Formula & Symmetry & Case & Functional & Remark & Result & experimental value \\
\hline
hexagonal Gd2O3 & P-3m1 & - & r2SCAN meta-GGA & - & maximum local magnetic moment 6.84 μ_B; magnetic polarization J 0.00 T; energy of the lowest non-ferromagnetic order relative to the ferromagnetic state -5 meV per magnetic atom & - \\
KV3Si2O9 & P63/mmc & - & r²SCAN+U & - & volumetric mass density 3.43 g/cm³; ΔE vs. competing phases -17 meV/atom & - \\
Cu₈Si & #139 & Ni interstitial & r2SCAN meta-GGA & with the framework broken & Ni–host binding energy for a single guest atom -2.21 eV & - \\
Ba3FeNb2O9 & P-3m1 & - & r2SCAN meta-GGA & the magnetic order is undecided & maximum local magnetic moment 3.59 μ_B; magnetic polarization J 0.23 T; energy of the lowest non-ferromagnetic order relative to the ferromagnetic state 0.0 meV per magnetic atom & - \\
ScZr₂N₂ & #71 & - & r2SCAN meta-GGA & - & heat of formation -1.6 eV atom⁻¹ & - \\
Ta₄Ga₂N(1 0 1) surface & #55 & - & r²SCAN+rVV10 & - & E_surf 2.7 J m-2 & - \\
Ti₅Sn₂N₃ & #166 & - & r2SCAN meta-GGA & - & bulk modulus K 165 GPa & - \\
Cu2Au3 & I4/mmm & (001) surface & r2SCAN meta-GGA & - & E_surf 0.9 J m-2 & Cu0.4Au0.6 (alloy): mean surface energy = 0.91 J/m² (1123 K) \\